trigonal MgO<sub>6</sub>Ru<sub>2</sub> (space group No. 162) / HSE06 hybrid DFT / enthalpy of formation: -1.31 eV/atom
rhombohedral Cl<sub>12</sub>Ga<sub>3</sub>InTe<sub>8</sub> (space group No. 155) / r²SCAN+rVV10 / enthalpy of formation: -0.88 eV/atom
SrCdAlF7 (space group Pccn) / r2SCAN meta-GGA / enthalpy of formation: -3.58 eV/atom
triclinic Fe<sub>9</sub>Sn (space group No. 2) / r2SCAN meta-GGA / enthalpy of formation: 0.03 eV/atom
hexagonal AsCu<sub>2</sub>F (space group No. 194) / r²SCAN+rVV10 / enthalpy of formation: -0.50 eV/atom
monoclinic Au<sub>2</sub>CuSe<sub>4</sub>Ti (space group No. 11) / r²SCAN+rVV10 / enthalpy of formation: -0.52 eV/atom
BaGe2NbN5 (space group P21/c) / r²SCAN+rVV10 / enthalpy of formation: -0.77 eV/atom
orthorhombic BaCa<sub>2</sub>Si<sub>2</sub>Sr (space group No. 31) / SCAN / enthalpy of formation: -0.50 eV/atom
monoclinic CaCoTe<sub>4</sub>Zn<sub>2</sub> (space group No. 8) / r2SCAN meta-GGA / enthalpy of formation: -0.71 eV/atom
Th3IrO4H5 (space group P4/mmm), no spin / r²SCAN+rVV10 / enthalpy of formation: -2.20 eV/atom
monoclinic CTa<sub>3</sub> (space group No. 12) / r2SCAN meta-GGA / enthalpy of formation: -0.46 eV/atom
hexagonal Cu<sub>2</sub>FO<sub>2</sub>Rh (space group No. 194) / r2SCAN meta-GGA / enthalpy of formation: -0.77 eV/atom